We ran PBEsol on Cs2Rb2HgBi2 (R-3m) and found that its bulk modulus is 10 GPa.